[DFT (r2SCAN)] amorphous InGaZnO4 (a-InGaZnO4), O atom (bonded to 1 In and 2 Ga; 3.89 Å from the defect) at interstitial H (charge +1; as a hydroxyl; nearest metals Ga at 2.4 Å, Zn at 2.4 Å, Zn at 2.5 Å, Zn at 2.8 Å and Ga at 2.9 Å) (remark: not checked against measurements; a learned potential made the glass; without the cell's charged background, about 0.2 eV higher per unit of positive charge; with the core hole its sign may differ): ΔEB(O 1s, initial state) with respect to the pristine-film O average = -0.48 eV, O 1s binding energy shift in the initial-state approximation, relative to the same atom without the defect = 0.00 eV